First-principles data

Within TASK, a normal Si-Si bond with added hydrogen near the Si(001)/SiO₂ interface in model 3 (d_int = 1.6 Å (in Si, from interface #1)) (remark: one site in one model; shallow levels aren't counted; the passivant doesn't stay bonded at the defect; the defect moves or rebonds away from this site) is found to have a thermodynamically stable charge state with the Fermi level at the Si valence band maximum of 0.00 e and a most stable charge state for a Fermi level at the Si conduction-band edge of -1 e.
Within HSE06 on r²SCAN geometries, an O atom (bonded to 1 In, 1 Ga and 1 Zn; 3.21 Å from the defect) at interstitial H (charge -1; as a hydroxyl; nearest metals Zn at 2.4 Å, Ga at 2.4 Å, Zn at 2.5 Å, In at 2.7 Å and In at 2.8 Å) in non-crystalline InGaZnO₄ (remark: such values missed their lab check; a learned potential made the glass; metals trap two of the electrons, and in HSE06 such forms are almost never as stable as charge +1) is found to have a ¹⁷O C_Q of 3.53 MHz.